Simulation summary

* WMo$_2$O$_6$ in P$\bar{3}$1m, No. 162: r²SCAN+U G 99 GPa, E-modulus 262 GPa
* Ga$_2$AlP$_3$ in P3m1, No. 156: r2SCAN G 56 GPa, E-modulus 138 GPa